At the DFT (LDA) level, a neutral Cl vacancy defect (Vac_Cl) (2-fold site) in KGeCl3 (P-1) (30-atom cell) shows a total magnetic moment per cell of 1 μB and a largest atomic spin magnetic moment of 0.830 μB.
According to DFT (LDA), a neutral In vacancy defect (Vac_In) (next to 12 Sr) in Sr7In3O2 (P2/m) (24-atom cell) has a near-Fermi-level density of states (DOS, window half-width ≈ 0.4 eV) of 0.409 states/eV per atom.
According to HSE03, Zr2TiVN4(11-20) (R3m) (6.2 Å film) has a near-Fermi-level density of states (DOS, window half-width ≈ 0.2 eV) of 0.386 states/eV per atom.
According to DFT-HSE06, Pt8Pd (I4/mmm) has a near-Fermi-level density of states (DOS, window half-width ≈ 0.2 eV) of 1.374 states/eV per atom.
At the RS-DDH level, Lu substituting for Pt in half-Heusler TiPtGe (F-43m) (25% Lu) (remark: doubtful: the moment doesn't fit the electron count, so bands are partly filled on this k-mesh) shows a calculated width of the largest electronic gap close to EF of 0.460 eV, a calculated energy gap between occupied and unoccupied states of 0.000 eV, a total magnetic moment per cell of 0.786 μB and a largest atomic spin magnetic moment of 0.135 μB.
According to DFT-HSE06, TiGe3O8 (P2/m) has a unit cell dimension a of 4.459 Å, a length of lattice vector b of 2.876 Å and a c-axis length of 8.927 Å.
According to SOGGA, Si substituting for Ga (Si_Ga) in Pt2AgGa (P4/mmm) (1 in 8) has a near-Fermi-level density of states (DOS, window half-width ≈ 0.4 eV) of 0.261 states/eV per atom.
At the SCAN+rVV10 level, V substituting for Nb in Nb3Ga2C (P4132) (1 in 12) (remark: doubtful: it includes the strain energy of another functional's geometry) shows a ΔE_sub of 0.26 eV.
At the TM level, BeZnTe2(110) (I-42d) (10.3 Å film) shows a conduction band minimum below the vacuum level of 3.46 eV.
At the evGW@r2SCAN level, the neutral Zn self-interstitial (Zn_i) in Cu2ZnSnS4 (P-42c) (32-atom cell) shows a calculated width of the largest electronic gap close to EF of 0.517 eV and a calculated energy gap between occupied and unoccupied states of 0.517 eV.
At the DFT-r2SCAN level, Ga2AlAsSe3(010) (Cm) (5.8 Å film) (remark: doubtful: the cell's symmetry or starting geometry may have kept it from a lower structure) shows a VBM depth below vacuum of 5.18 eV.
At the DFT-PBEsol level, Y5Ge4 (C2/m) shows a near-Fermi-level density of states (DOS, window half-width ≈ 0.4 eV) of 0.602 states/eV per atom.
At the DFT-HSE06 level, Al substituting for Si (Al_Si) (next to 4 Nb, 9 Si and 1 Ti) in TiNb2Si6 (C222) (1 in 24) shows a near-Fermi-level density of states (DOS, window half-width ≈ 0.4 eV) of 0.220 states/eV per atom.
According to MS-PBEl, neutral antisite W on the Nb sublattice (W_Nb) in NbWGeSi3 (P4mm) (24-atom cell) has a near-Fermi-level density of states (DOS, window half-width ≈ 0.4 eV) of 0.243 states/eV per atom.
According to r2SCAN+SOC, Al substituting for Si (Al_Si) in Mg2Pd3Si (R-3m) (1 in 4) has a near-Fermi-level density of states (DOS, window half-width ≈ 0.4 eV) of 0.270 states/eV per atom.
According to DFT-r2SCAN, a neutral Ga vacancy (site 1 of 4) in Y2ScGa9 (P4/mmm) (24-atom cell, from the pure elements) has a formation energy of 0.90 eV.
According to TASK, Ca2Al3 (Fdd2) has a near-Fermi-level density of states (DOS, window half-width ≈ 0.2 eV) of 0.418 states/eV per atom.
At the rVV10 level, SnPbSi4Ge6 (C2) shows an E_form of 0.12 eV/atom.
At the optB88-vdW level, a film with its surfaces parallel to the (11-20) planes of ordered Mg0.25Zn0.75Te (about 11 Å thick) shows a conduction band minimum below the vacuum level of 3.29 eV.
According to DFT-r2SCAN, W2NiB2 (Immm) has a near-Fermi-level density of states (DOS, window half-width ≈ 0.4 eV) of 0.298 states/eV per atom.
At the DFT-HSE06 level, Cl substituting for S (Cl_S) in V5S4 (I4/m) (1 in 12) shows a near-Fermi-level density of states (DOS, window half-width ≈ 0.4 eV) of 0.422 states/eV per atom.
At the PET-OMat-S (machine-learned potential) level, neutral antisite Y on the Fe sublattice (Y_Fe) (site 2 of 2) in YFe6Ga6 (Immm) (26-atom cell, from the pure elements) shows a formation energy of 2.35 eV.
At the DFT-PBEsol level, Al substituting for Ge (Al_Ge) (site 2 of 2) in Co2Ge3O8 (C2/m) (1 in 6) shows a total magnetic moment per cell of 13 μB and a largest atomic spin magnetic moment of 2.579 μB.
At the HISS level, MgHg4SeTe4(100) (Imm2) (9.1 Å film) shows a VBM depth below vacuum of 5.69 eV.